Computed values

WC gives Hg5S4Se(1 0 0) (I-4m2, tetragonal) (film thickness 6.3 Å) an electron affinity of 4.36 eV.
PBEsol gives TaSiC2(11-20) (R3m, rhombohedral) (film thickness 6.4 Å) an electron affinity of 4.14 eV.
PBE predicts that the (001) surface of K2SnTe3 (Cmce) (13.3 Å film) has an electron affinity of 4.05 eV.
Experimentally, CuGaSe2 (I-42d) has an electron affinity of 4 eV. WC predicts that chalcopyrite CuGaSe2(1 1 0) (film thickness 7.9 Å) has an electron affinity of 3.95 eV.
r2SCAN predicts that InGaSb2(1 0 0) (Pmn21, orthorhombic) (film thickness 6.7 Å) has an electron affinity of 4.38 eV.
PBE gives the (11-20) surface of GaAlN2 (P3m1) (9.5 Å film) an electron affinity of 3.58 eV.
Experiment gives SrO (Fm-3m) an electron affinity of 1 eV. HSE06 predicts that B1 SrO(1 1 0) (film thickness 3.6 Å) has an electron affinity of 1.23 eV.
PBEsol gives the (100) surface of GaAl4Sb5 (Imm2) (4.4 Å film) an electron affinity of 3.79 eV.